## polar orthorhombic (Pca21) HfO<sub>2</sub> with Sr on 6.25% of the cation sites and Nb on 12.5% of the cation sites, no applied stress, one quasirandom Hf<sub>26</sub>Nb<sub>4</sub>Sr<sub>2</sub>O<sub>64</sub> supercell, single-domain homogeneous reversal by way of the T phase (P4_2/nmc)
r²SCAN+rVV10 results
remark: this method missed its lab check; the tetragonal structure is distorted; real films switch at far lower fields
intrinsic E<sub>c</sub> from the steepest slope of the path (forward): 12.6 MV/cm
backward-switching intrinsic E<sub>c</sub>, from the steepest gradient of the energy–polarization path: 13.7 MV/cm

## In-Ga-O in the amorphous phase (In:Ga at. ratio 3:1), O atom (bonded to 4 In; 3.04 Å from the defect) at an O vacancy (charge 0; the missing O was bonded to 4 In; nearest metals In at 1.5 Å, In at 2.2 Å, In at 2.2 Å, In at 2.5 Å and In at 3.7 Å)
LAK on r²SCAN geometries results
remark: such values missed their lab check; a learned potential made the glass
¹⁷O quadrupolar coupling constant C_Q: -1.90 MHz